Crystal, Case, Theory, Remark, Result
uncovered (101̄0) surface of hexagonal wurtzite-type ZnO, "ordered monolayer of the thiol C11H25NS (R-SH → RS* + H*, R = 11-aminoundecyl, H* on a surface anion)", r2SCAN+rVV10 on rev-vdW-DF2 geometries, this kind of calculation missed its lab check, "grafting density σ with minimum energy per molecule (σ = 2.98, 3.98 or 4.47) 2.98 molecules/nm²"
bare rutile SnO2(110), "ordered monolayer of the phosphonic acid C11H25O4P (R-PO(OH)2 → RPO3H* + H*, R = 11-hydroxyundecyl, H* on a surface anion)", r2SCAN+rVV10 on rev-vdW-DF2 geometries, "this kind of calculation missed its lab check; sensitive to the slab's thickness; at one density or more, not every molecule is bonded to the surface; at one density or more, a proton has passed between the heads, so the equation gives their average form; at one density or more, protons moved, so the layer isn't quite the equation's product", "grafting density σ with minimum energy per molecule (σ = 2.33, 3.11 or 4.66) 2.33 molecules/nm²"
clean Cu(110), "ordered monolayer of the carboxylic acid C9H18O2 (R-COOH → RCOO* + ½ H2, R = octyl)", BEEF-vdW on rev-vdW-DF2 geometries, this kind of calculation missed its lab check, "grafting density σ with minimum energy per molecule (σ = 3.72, 4.46 or 5.58) 4.46 molecules/nm²"
"bare tetragonal SrTiO3(001), SrO-ended", "ordered monolayer of the phosphonic acid C6H7O3P (R-PO(OH)2 → RPO3H* + H*, R = phenyl, H* on a surface anion)", optB88-vdW on rev-vdW-DF2 geometries, "this kind of calculation missed its lab check; at one density or more, protons moved, so the layer isn't quite the equation's product; at one density or more, includes a rearrangement of the surface", "grafting density σ with minimum energy per molecule (σ = 2.2, 3.3 or 4.95) 2.20 molecules/nm²"
clean Rh(111), "ordered monolayer of the phosphonic acid C4H11O3P (R-PO(OH)2 → RPO3* + H2, R = butyl)", r2SCAN+rVV10 on rev-vdW-DF2 geometries, this kind of calculation missed its lab check, "grafting density σ with minimum energy per molecule (σ = 3.22, 4.02 or 4.6) 3.22 molecules/nm²"
"bare WC(0001), ending in W", "ordered monolayer of the amine C12H27N (R-NH2 → RNH2*, R = dodecyl)", r2SCAN+rVV10 on rev-vdW-DF2 geometries, this kind of calculation missed its lab check, "grafting density σ with minimum energy per molecule (σ = 3.9, 4.55 or 5.47) 3.90 molecules/nm²"